We ran r2SCAN on ScBiS3 (space group R3c) and found that its static relative permittivity is 39.